We ran r2SCAN on a double perovskite Ba2MgUO6(100) slab (Ba2O2-terminated, with MgUO4 beneath, from the bulk band edges) and found that its electron affinity is 2.06 eV.

When a trigonal LaGaTeO6(10-11) slab in P-31c, No. 163 (terminated by a half layer of La, with O beneath, from the bulk band edges) is calculated with HSE06, the electron affinity is 2.18 eV.

We ran r2SCAN+rVV10 on a (011) slab of triclinic zinc hexafluoroantimonate (ZnSb2F12) in P-1, No. 2 (F-terminated, with F and F beneath, from the bulk band edges) and found that its electron affinity is 6.44 eV.

We ran r2SCAN on a rock-salt NaCl(210) slab (terminated by a half layer of NaCl, with NaCl beneath, from the bulk band edges) and found that its electron affinity is 1.07 eV. When NaCl (Fm-3m) is measured, the electron affinity is 0.5 eV (single crystal, from Ag vacuum threshold minus Ag contact barrier, internal photoemission threshold).

We ran HSE06 on the (010) surface of C16H14CaN2O4 in C2/c (ending in 2 H over 2 H and C2N2, from the bulk band edges) and found that its electron affinity is 2.59 eV.

When a triclinic AgRhF6(111) slab in P-1, No. 2 (terminated by 0.5 F (out of AgRhF2), with a half layer of F, a half layer of AgRhF2, a half layer of F, 2 F, AgRhF1.5 (out of AgRhF2) and 2 F beneath, from the bulk band edges) is calculated with r2SCAN, the electron affinity is 7.87 eV.

When an orthorhombic bismuth chromite(010) slab (terminated by a half layer of BiO, with O beneath, from the bulk band edges) is calculated with HSE06, the electron affinity is 1.68 eV.

When a cubic Al8SbAs7(100) slab in F-43m, No. 216 (terminated by a half layer of Al, with SbAs3 beneath, from the bulk band edges) is calculated with r2SCAN, the electron affinity is 3.93 eV.